Q: What does r²SCAN give for an O atom (bonded to 1 Ga and 3 Zn; 2.81 Å from the defect) at an O vacancy (charge +2; the missing O was bonded to 4 Zn; nearest metals Zn at 1.9 Å, Zn at 2.0 Å, Zn at 2.3 Å, Zn at 2.4 Å and Ga at 2.9 Å) in amorphous gallium-zinc oxide (1:5 Ga:Zn) (remark: such values missed their lab check; a learned potential made the glass)?
A: The ¹⁷O quadrupolar coupling constant C_Q is -2.05 MHz and the asymmetry parameter η of the electric field gradient tensor is 0.68.

Q: What does r²SCAN give for an O atom (bonded to 3 Ga; 2.47 Å from the defect) at interstitial H (charge -1; as H on metal; nearest metals Ga at 1.6 Å, Zn at 1.8 Å, Ga at 2.9 Å, Ga at 3.2 Å and Zn at 3.2 Å) in amorphous gallium-zinc oxide (2:1 Ga:Zn) (remark: such values missed their lab check; a learned potential made the glass; usually not the lowest form at this charge)?
A: The ¹⁷O quadrupolar coupling constant C_Q is -4.54 MHz and the asymmetry parameter η of the electric field gradient tensor is 0.72.

Q: What does LAK on r2SCAN geometries give for an O atom (bonded to 2 Ga and 1 Zn; 2.56 Å from the defect) at interstitial H (charge -1; as a hydroxyl; nearest metals Ga at 2.3 Å, Zn at 2.5 Å, Zn at 2.8 Å, Ga at 2.9 Å and In at 2.9 Å) in a-InGaZnO (In:Ga:Zn = 2:3:1) (remark: such values missed their lab check; a learned potential made the glass; it may ionize in a larger cell; metals trap two of the electrons, and in HSE06 such forms are almost never as stable as charge +1)?
A: The ¹⁷O quadrupolar coupling constant C_Q is 4.47 MHz.

Q: What does r²SCAN give for an O atom (bonded to 2 In and 2 Zn; 3.36 Å from the defect) at interstitial H (charge -1; as a hydroxyl; nearest metals In at 2.2 Å, Zn at 2.3 Å, Zn at 2.3 Å, Zn at 2.5 Å and Zn at 2.8 Å) in amorphous indium-zinc oxide (1:1 In:Zn) (remark: such values missed their lab check; a learned potential made the glass; it may ionize in a larger cell; metals trap two of the electrons, and in HSE06 such forms are almost never as stable as charge +1)?
A: The ¹⁷O quadrupolar coupling constant C_Q is 4.42 MHz and the asymmetry parameter η of the electric field gradient tensor is 0.27.

Task: estimate the HSE06 on r2SCAN geometries result for an O atom (bonded to 1 In and 2 Ga at 1.83 to 2.20 Å) in a-InGaZnO (In:Ga:Zn = 1:4:1) (sample 3, generated by quenching, no defect introduced) (remark: such values missed their lab check; a learned potential made the glass).
Answer: ¹⁷O quadrupolar coupling constant C_Q 6.07 MHz

Task: estimate the HSE06 on r2SCAN geometries result for an O atom (bonded to 1 In and 3 Ga; to 3 Ga without the defect; 2.79 Å from the defect) at an O vacancy holding one H (charge -1; as H on metal; the missing O was bonded to 2 In and 2 Ga; nearest metals In at 1.9 Å, Ga at 1.9 Å, Ga at 2.1 Å, In at 2.6 Å and Ga at 3.5 Å) in amorphous indium-gallium oxide (2:1 In:Ga) (remark: such values missed their lab check; a learned potential made the glass; metals trap two of the electrons, and in HSE06 such forms are almost never as stable as charge +1).
Answer: ¹⁷O quadrupolar coupling constant C_Q 2.71 MHz

Q: What does r²SCAN give for an O atom (bonded to 3 Ga at 1.85 to 2.05 Å) in a-InGaZnO (In:Ga:Zn = 1:2:1) (sample 8, generated by quenching, no defect introduced) (remark: such values missed their lab check; a learned potential made the glass)?
A: The ¹⁷O quadrupolar coupling constant C_Q is 5.89 MHz and the asymmetry parameter η of the electric field gradient tensor is 0.89.

Q: What does HSE06 on r2SCAN geometries give for an O atom (bonded to 2 In and 2 Zn; 3.54 Å from the defect) at an O vacancy (charge 0; the missing O was bonded to 3 In; nearest metals In at 1.9 Å, In at 1.9 Å, In at 2.3 Å, Zn at 3.5 Å and Zn at 3.5 Å) in a-InGaZnO (In:Ga:Zn = 3:1:2) (remark: such values missed their lab check; a learned potential made the glass)?
A: The ¹⁷O quadrupolar coupling constant C_Q is 4.02 MHz.

Q: What does LAK on r2SCAN geometries give for an O atom (bonded to 3 In and 1 Ga; 3.53 Å from the defect) at an O vacancy (charge 0; the missing O was bonded to 3 In and 2 Zn; nearest metals In at 1.5 Å, In at 2.3 Å, In at 2.4 Å, Zn at 2.4 Å and Zn at 2.5 Å) in a-InGaZnO (In:Ga:Zn = 4:1:1) (remark: such values missed their lab check; a learned potential made the glass)?
A: The ¹⁷O quadrupolar coupling constant C_Q is -2.88 MHz.

Task: estimate the r²SCAN result for an O atom (bonded to 2 In and 2 Zn; 3.58 Å from the defect) at an O vacancy (charge +2; the missing O was bonded to 4 In; nearest metals In at 2.4 Å, In at 2.4 Å, In at 2.7 Å, In at 2.9 Å and Zn at 3.6 Å) in amorphous indium-zinc oxide (2:1 In:Zn) (remark: such values missed their lab check; a learned potential made the glass).
Answer: ¹⁷O quadrupolar coupling constant C_Q 2.01 MHz and asymmetry parameter η of the electric field gradient tensor 0.17

Q: What does HSE06 on r2SCAN geometries give for an O atom (bonded to 4 In; 2.75 Å from the defect) at interstitial H (charge +1; as a hydroxyl; nearest metals Ga at 2.5 Å, In at 2.6 Å, In at 2.8 Å, In at 3.1 Å and In at 3.3 Å) in a-InGaZnO (In:Ga:Zn = 3:2:1) (remark: such values missed their lab check; a learned potential made the glass)?
A: The ¹⁷O quadrupolar coupling constant C_Q is -2.78 MHz.

Task: estimate the HSE06 on r2SCAN geometries result for an O atom (of a hydroxyl; neighbours Ga at 1.98 Å (which has 3 O), Ga at 2.14 Å (5 O), In at 2.26 Å (5 O); H at 0.973 Å; 0.97 Å from the defect) at interstitial H (charge -1; as a hydroxyl; nearest metals Ga at 2.4 Å, Ga at 2.7 Å, Ga at 2.7 Å, Zn at 2.7 Å and Zn at 2.7 Å) in a-InGaZnO (In:Ga:Zn = 1:3:2) (remark: such values missed their lab check; a learned potential made the glass; metals trap two of the electrons, and in HSE06 such forms are almost never as stable as charge +1; includes a lasting rearrangement of the glass).
Answer: ¹⁷O quadrupolar coupling constant C_Q -5.65 MHz and asymmetry parameter η of the electric field gradient tensor 0.44

Task: estimate the r²SCAN result for an O atom (bonded to 2 In and 2 Zn; 2.04 Å from the defect) at an O vacancy (charge +2; the missing O was bonded to 2 In and 1 Ga; nearest metals In at 1.4 Å, In at 2.5 Å, Zn at 2.9 Å, Ga at 3.0 Å and Zn at 3.3 Å) in amorphous In-Ga-Zn oxide (In:Ga:Zn = 5:1:3) (remark: such values missed their lab check; a learned potential made the glass; includes a lasting rearrangement of the glass).
Answer: ¹⁷O quadrupolar coupling constant C_Q -1.79 MHz and asymmetry parameter η of the electric field gradient tensor 0.44

Task: estimate the HSE06 on r2SCAN geometries result for an O atom (bonded to 1 In, 1 Ga and 2 Zn; 2.56 Å from the defect) at an O vacancy with one H 4.3 Å away (charge -1; as H on metal; the missing O was bonded to 2 In and 2 Zn; the metals nearest to the vacant site are In at 1.7 Å, Zn at 1.9 Å, Zn at 2.0 Å, Zn at 2.6 Å and Zn at 3.3 Å) in a-InGaZnO (In:Ga:Zn = 1:1:2) (remark: such values missed their lab check; a learned potential made the glass; it may ionize in a larger cell; metals trap two of the electrons, and in HSE06 such forms are almost never as stable as charge +1; includes a lasting rearrangement of the glass).
Answer: ¹⁷O quadrupolar coupling constant C_Q 2.27 MHz

Q: What does r²SCAN give for an O atom (bonded to 1 In and 2 Ga; 2.93 Å from the defect) at interstitial H (charge -1; as a hydroxyl; nearest metals In at 2.7 Å, In at 2.7 Å, In at 2.7 Å, In at 2.8 Å and Ga at 3.1 Å) in a-InGaZnO (In:Ga:Zn = 3:1:1) (remark: such values missed their lab check; a learned potential made the glass; metals trap two of the electrons, and in HSE06 such forms are almost never as stable as charge +1; includes a lasting rearrangement of the glass)?
A: The ¹⁷O quadrupolar coupling constant C_Q is 5.04 MHz and the asymmetry parameter η of the electric field gradient tensor is 0.69.

Q: What does r²SCAN give for an O atom (bonded to 2 Ga and 2 Zn at 1.88 to 2.28 Å) in a-InGaZnO (In:Ga:Zn = 1:3:6) (sample 6, generated by quenching, no defect introduced) (remark: such values missed their lab check; a learned potential made the glass)?
A: The ¹⁷O quadrupolar coupling constant C_Q is -2.68 MHz and the asymmetry parameter η of the electric field gradient tensor is 0.54.

Q: What does LAK on r2SCAN geometries give for an O atom (bonded to 2 In and 1 Ga; 3.79 Å from the defect) at an O vacancy (charge +2; the missing O was bonded to 3 Ga; nearest metals Ga at 1.8 Å, Ga at 2.1 Å, Ga at 2.8 Å, In at 3.1 Å and Ga at 3.5 Å) in amorphous indium-gallium oxide (1:2 In:Ga) (remark: such values missed their lab check; a learned potential made the glass)?
A: The ¹⁷O quadrupolar coupling constant C_Q is 4.22 MHz.

Q: What does HSE06 on r2SCAN geometries give for an O atom (bonded to 1 In and 2 Zn; 3.54 Å from the defect) at an O vacancy with one H 3.0 Å away (charge -1; as H on metal; the missing O was bonded to 2 In and 1 Zn; the metals nearest to the vacant site are In at 1.4 Å, In at 2.4 Å, Zn at 2.6 Å, Ga at 3.1 Å and In at 3.7 Å) in a-InGaZnO4 at a low density of 4.75 g/cm³ (remark: such values missed their lab check; a learned potential made the glass; metals trap two of the electrons, and in HSE06 such forms are almost never as stable as charge +1)?
A: The ¹⁷O quadrupolar coupling constant C_Q is -4.75 MHz.

Q: What does r²SCAN give for an O atom (of a hydroxyl; neighbours In at 2.22 Å (which has 5 O), In at 2.26 Å (5 O), In at 2.27 Å (6 O); H at 1.002 Å; 1.0 Å from the defect) at interstitial H (charge +1; as a hydroxyl; nearest metals In at 2.5 Å, In at 2.6 Å, In at 2.7 Å, In at 2.8 Å and Zn at 2.9 Å) in amorphous indium-zinc oxide (5:1 In:Zn) (remark: such values missed their lab check; a learned potential made the glass)?
A: The ¹⁷O quadrupolar coupling constant C_Q is -4.12 MHz and the asymmetry parameter η of the electric field gradient tensor is 0.70.

Task: estimate the HSE06 on r2SCAN geometries result for an O atom (bonded to 4 Zn; 3.87 Å from the defect) at interstitial H (charge +1; as a hydroxyl; nearest metals Zn at 2.4 Å, Zn at 2.4 Å, Zn at 2.6 Å, In at 2.6 Å and In at 2.9 Å) in amorphous indium-zinc oxide (1:3 In:Zn) (remark: such values missed their lab check; a learned potential made the glass; the sign means little, as η is near 1).
Answer: ¹⁷O quadrupolar coupling constant C_Q 2.67 MHz

Q: What does r²SCAN give for an O atom (bonded to 1 Ga and 2 Zn; 3.01 Å from the defect) at an O vacancy (charge 0; the missing O was bonded to 1 Ga and 2 Zn; nearest metals Ga at 1.5 Å, Zn at 1.5 Å, Zn at 2.1 Å, Ga at 3.2 Å and Zn at 3.4 Å) in amorphous Ga-Zn oxide (Ga:Zn = 1:2) (remark: such values missed their lab check; a learned potential made the glass)?
A: The ¹⁷O quadrupolar coupling constant C_Q is 3.79 MHz and the asymmetry parameter η of the electric field gradient tensor is 0.60.

Task: estimate the r²SCAN result for an O atom (bonded to 2 Ga and 1 Zn at 1.82 to 1.92 Å) in amorphous gallium-zinc oxide (5:1 Ga:Zn) (sample 4, generated by quenching, no defect introduced) (remark: such values missed their lab check; a learned potential made the glass).
Answer: ¹⁷O quadrupolar coupling constant C_Q 4.01 MHz and asymmetry parameter η of the electric field gradient tensor 0.71

Task: estimate the HSE06 on r2SCAN geometries result for an O atom (bonded to 2 In and 1 Ga; 2.66 Å from the defect) at an O vacancy (charge +2; the missing O was bonded to 2 In and 1 Ga; nearest metals Ga at 2.1 Å, In at 2.4 Å, In at 2.4 Å, Zn at 2.9 Å and In at 3.5 Å) in a-InGaZnO (In:Ga:Zn = 10:1:1) (remark: such values missed their lab check; a learned potential made the glass).
Answer: ¹⁷O quadrupolar coupling constant C_Q 4.96 MHz

Task: estimate the HSE06 on r2SCAN geometries result for an O atom (bonded to 1 In and 3 Zn; 3.56 Å from the defect) at an O vacancy holding one H (charge +1; as H on metal; the missing O was bonded to 2 In and 2 Zn; nearest metals Zn at 2.0 Å, Zn at 2.0 Å, In at 2.2 Å, In at 2.9 Å and Zn at 3.2 Å) in amorphous indium-zinc oxide (1:5 In:Zn) (remark: such values missed their lab check; a learned potential made the glass).
Answer: ¹⁷O quadrupolar coupling constant C_Q 1.47 MHz

Q: What does r²SCAN give for an O atom (bonded to 2 Ga and 1 Zn at 1.80 to 1.95 Å) in amorphous gallium-zinc oxide (1:1 Ga:Zn) (sample 6, generated by quenching, no defect introduced) (remark: such values missed their lab check; a learned potential made the glass)?
A: The ¹⁷O quadrupolar coupling constant C_Q is 5.00 MHz and the asymmetry parameter η of the electric field gradient tensor is 0.75.

Task: estimate the HSE06 on r2SCAN geometries result for an O atom (neighbours Ga at 1.87 Å (which has 3 O), Ga at 1.89 Å (5 O), In at 2.03 Å (5 O); 2.7 Å from the defect) at an O vacancy holding two H (charge 0; as two H on metals; the missing O was bonded to 3 Ga; nearest metals Ga at 1.9 Å, Ga at 1.9 Å, Ga at 2.1 Å, Ga at 3.1 Å and Ga at 3.6 Å) in amorphous indium-gallium oxide (1:5 In:Ga) (remark: such values missed their lab check; a learned potential made the glass).
Answer: ¹⁷O quadrupolar coupling constant C_Q 5.02 MHz and asymmetry parameter η of the electric field gradient tensor 0.82

Task: estimate the HSE06 on r2SCAN geometries result for an O atom (bonded to 4 In; 3.02 Å from the defect) at an O vacancy (charge 0; the missing O was bonded to 3 In; nearest metals In at 1.8 Å, In at 2.0 Å, In at 2.6 Å, In at 3.5 Å and In at 3.8 Å) in In2O3 (amorphous) (remark: such values missed their lab check; a learned potential made the glass; the structure isn't a minimum in HSE06).
Answer: ¹⁷O quadrupolar coupling constant C_Q 1.61 MHz

Q: What does HSE06 on r2SCAN geometries give for an O atom (bonded to 1 Ga and 2 Zn; 3.26 Å from the defect) at an O vacancy (charge 0; the missing O was bonded to 2 In and 1 Zn; nearest metals In at 1.8 Å, Zn at 2.0 Å, In at 2.1 Å, In at 3.5 Å and Ga at 3.5 Å) in a-InGaZnO (In:Ga:Zn = 4:2:3) (remark: such values missed their lab check; a learned potential made the glass)?
A: The ¹⁷O quadrupolar coupling constant C_Q is 4.45 MHz.

Q: What does r²SCAN give for an O atom (bonded to 2 In and 1 Ga; 2.26 Å from the defect) at an O vacancy holding two H (charge +2; as one H on metal and a hydroxyl; the missing O was bonded to 1 In, 2 Ga and 1 Zn; nearest metals Ga at 1.7 Å, Zn at 2.0 Å, In at 2.2 Å, Ga at 2.9 Å and In at 3.8 Å) in a-InGaZnO (In:Ga:Zn = 2:1:1) (remark: such values missed their lab check; a learned potential made the glass; the sign means little, as η is near 1)?
A: The ¹⁷O quadrupolar coupling constant C_Q is -3.98 MHz and the asymmetry parameter η of the electric field gradient tensor is 0.92.

Task: estimate the HSE06 on r2SCAN geometries result for an O atom (bonded to 3 In and 1 Ga; 2.98 Å from the defect) at an O vacancy (charge 0; the missing O was bonded to 2 In and 2 Ga; nearest metals Ga at 1.5 Å, Ga at 1.7 Å, In at 2.5 Å, In at 2.7 Å and In at 3.6 Å) in amorphous In-Ga oxide (In:Ga = 3:1) (remark: such values missed their lab check; a learned potential made the glass).
Answer: ¹⁷O quadrupolar coupling constant C_Q 2.08 MHz

Task: estimate the r²SCAN result for an O atom (bonded to 2 In and 2 Zn at 2.00 to 2.10 Å) in a-InGaZnO (In:Ga:Zn = 5:1:6) (sample 5, generated by quenching, no defect introduced) (remark: such values missed their lab check; a learned potential made the glass).
Answer: ¹⁷O quadrupolar coupling constant C_Q 3.07 MHz and asymmetry parameter η of the electric field gradient tensor 0.85

Task: estimate the LAK on r2SCAN geometries result for an O atom (neighbours Zn at 1.97 Å (which has 4 O), Zn at 2.07 Å (5 O), In at 2.08 Å (5 O), In at 2.29 Å (5 O); 2.93 Å from the defect) at an O vacancy (charge 0; the missing O was bonded to 1 In and 3 Zn; nearest metals Zn at 1.7 Å, Zn at 1.8 Å, In at 2.2 Å, Zn at 2.7 Å and In at 3.0 Å) in amorphous indium-zinc oxide (1:2 In:Zn) (remark: such values missed their lab check; a learned potential made the glass; it may ionize in a larger cell; includes a lasting rearrangement of the glass).
Answer: ¹⁷O quadrupolar coupling constant C_Q -3.39 MHz and asymmetry parameter η of the electric field gradient tensor 0.68